Computed values

PBEsol+DMFT gives Co2 Rh3 Ru3 [Pmm2] (at p = 7.5 GPa) a largest lasting moment of a d shell in the paramagnet of 0.523 μB, a largest instantaneous moment of a d shell of 1.586 μB and a mass enhancement of the quasiparticles of 1.463.
PBEsol+DMFT predicts that Ru1 Sc6 Te2 [P-62m] (ε_[1-100] = -1.5%, uniaxial) has a largest lasting moment of a d shell in the paramagnet of 0.066 μB, a largest instantaneous moment of a d shell of 1.477 μB and a mass enhancement of the quasiparticles of 1.010.
PBEsol+DMFT gives Ag1 Fe1 Pd3 [Cmcm] a largest lasting moment of a d shell in the paramagnet of 2.991 μB and a largest instantaneous moment of a d shell of 3.086 μB.
PBEsol+DMFT predicts that Ga1 Mn6 Pb5 Zr1 [P-6m2] (constrained to the ZrMn6GaGe5 lattice) has a largest lasting moment of a d shell in the paramagnet of 1.590 μB and a largest instantaneous moment of a d shell of 2.383 μB.
PBEsol+DMFT gives La1 Mn2 N1 Sn2 [Cmmm] (constrained to the LaMn2Ge2N lattice) a largest lasting moment of a d shell in the paramagnet of 2.265 μB and a largest instantaneous moment of a d shell of 2.764 μB.
PBEsol+DMFT gives Fe7Pd9 [I4/mmm] (+0.5% biaxial strain in the (110) plane) (remark: not the ground state) a largest lasting moment of a d shell in the paramagnet of 2.846 μB and a largest instantaneous moment of a d shell of 2.977 μB.
PBEsol+DMFT gives B2 FeAl (under biaxial strain of +1.6% in the (111) plane, other dimensions fixed) a largest lasting moment of a d shell in the paramagnet of 0.636 μB, a largest instantaneous moment of a d shell of 1.756 μB and a mass enhancement of the quasiparticles of 1.765.
PBEsol+DMFT gives Ni3O8 [R-3] a largest lasting moment of a d shell in the paramagnet of 1.265 μB, a largest instantaneous moment of a d shell of 1.612 μB and a mass enhancement of the quasiparticles of 5.618.